First-principles data

- ordered Si2.5Ge1.5C (R3m), at 2 GPa: HSE12s volume 16 Å³ per atom
- Ti-Ir-Pt-Ni compound TiIrPtNi (Pmmm): rMS-RPBEl volume 14 Å³ per atom